Calculated properties

Compound & Symmetry & System & experiment & Method & Remark & Result \\
\hline
cubic cesium cadmium hydride (CsCdH$_{3}$) & Pm-3m, no. 221 & - & - & DFT-r2SCAN & - & density 5.180 g/cm³; mean distance to the nearest neighbour 2.329 Å; lattice constant a 4.302 Å; mean distance from the Cd site to its 6 nearest neighbours 2.151 Å \\
tetragonal intermetallic CrSn$_{2}$ & I4/mcm, no. 140 & - & - & DFT-PBEsol & - & density 8.643 g/cm³; mean distance to the nearest neighbour 2.714 Å; lattice constant a 6.576 Å; lattice constant c 5.143 Å; mean distance from the Cr site to its 10 nearest neighbours 2.742 Å \\
ScMn2In4 & I4/mmm & - & - & DFT-r2SCAN & doubtful: two programs disagree under PBEsol & density 7.052 g/cm³ \\
orthorhombic intermetallic SrPdFeAl$_{5}$ & Imm2, no. 44 & - & - & DFT-r2SCAN & - & density 4.290 g/cm³; mean distance to the nearest neighbour 2.561 Å; lattice constant a 4.044 Å; lattice constant b 7.374 Å; lattice constant c 9.988 Å; mean distance from the Fe site to its 7 nearest neighbours 2.507 Å \\
trigonal intermetallic Zn$_{3}$Bi$_{2}$ & P-3m1, no. 164 & - & - & DFT-PBEsol & - & density 8.734 g/cm³; mean distance to the nearest neighbour 2.818 Å; lattice constant a 4.248 Å; lattice constant c 7.473 Å; mean distance from the Bi site to its 7 nearest neighbours 2.880 Å \\
tetragonal Rb2BaPtO4 & I-4m2, no. 119 & - & - & DFT-r2SCAN & - & density 6.317 g/cm³; mean distance to the nearest neighbour 2.267 Å; lattice constant a 6.474 Å; lattice constant c 7.117 Å; mean distance from the Rb site to its first shell of neighbours 2.830 Å \\
tetragonal K$_{2}$TiFCl$_{4}$ & P4/mmm, no. 123 & - & - & DFT-r2SCAN & - & density 2.270 g/cm³; mean distance to the nearest neighbour 2.520 Å; lattice constant a 7.282 Å; lattice constant c 3.958 Å; mean distance from the Ti site to its 2 nearest neighbours 1.979 Å \\
tetragonal beryllium magnesium telluride (BeMg$_{4}$Te$_{5}$) & I-4, no. 82 & - & - & DFT-PBEsol & - & density 4.012 g/cm³; mean distance to the nearest neighbour 2.615 Å; lattice constant a 9.892 Å; lattice constant c 6.296 Å; mean distance from the Mg site to its 4 nearest neighbours 2.788 Å \\
trigonal manganese titanium antimonide (MnTiSb$_{2}$) & P-3m1, no. 164 & - & - & DFT-r2SCAN & - & density 6.585 g/cm³; mean distance to the nearest neighbour 2.786 Å; lattice constant a 3.999 Å; lattice constant c 6.307 Å; mean distance from the Ti site to its 8 nearest neighbours 2.900 Å \\
trigonal RaAs$_{2}$O$_{6}$ & P-31m, no. 162 & - & - & DFT-HSE06 & - & density 6.233 g/cm³; mean distance to the nearest neighbour 1.940 Å; lattice constant a 4.905 Å; lattice constant c 6.032 Å; mean distance from the As site to its 6 nearest neighbours 1.838 Å \\
rhombohedral NbSb$_{6}$O$_{12}$ & R-3, no. 148 & - & - & DFT-r2SCAN & - & density 5.630 g/cm³; mean distance to the nearest neighbour 1.983 Å; lattice constant a 10.50 Å; lattice constant c 9.406 Å; mean distance from the Sb site to its 7 nearest neighbours 2.563 Å \\
Ni7Zn3 & C2/m & spins alternating (010) planes & - & DFT-PBEsol & doubtful: a label or description may not fit the structure that was computed & density 9.167 g/cm³; mean distance to the nearest neighbour 2.455 Å \\
cubic strontium manganese rhenium oxide (Sr$_{2}$MnReO$_{6}$) & Fm-3m, no. 225 & - & - & DFT-PBEsol & doubtful & density 7.207 g/cm³; mean distance to the nearest neighbour 2.103 Å; lattice constant a 7.787 Å; mean distance from the Sr site to its 12 nearest neighbours 2.753 Å \\
hexagonal yttrium cobalt scandium sulfide (Y$_{3}$CoScS$_{7}$) & P6$_{3}$, no. 173 & - & - & DFT-PBEsol & - & density 4.111 g/cm³; mean distance to the nearest neighbour 2.451 Å; lattice constant a 9.381 Å; lattice constant c 6.308 Å; mean distance from the Sc site to its 4 nearest neighbours 2.392 Å \\
monoclinic La$_{2}$Si$_{2}$O$_{7}$ (lanthanum disilicate) & C2/m, no. 12 & - & La2Si2O7 (monoclinic, P21/c): density = 4.85 g/cm³ & DFT-r2SCAN & - & density 4.588 g/cm³; mean distance to the nearest neighbour 1.772 Å; lattice constant a 7.262 Å; lattice constant b 9.484 Å; lattice constant c 4.772 Å; β of the conventional cell 100.8 ° \\
LiAgInTaTe4 & P222 & - & - & DFT-r2SCAN & - & density 5.598 g/cm³; mean distance to the nearest neighbour 2.753 Å; lattice constant a 5.821 Å; lattice constant b 6.682 Å; lattice constant c 7.023 Å; mean distance from the In site to its 4 nearest neighbours 2.933 Å \\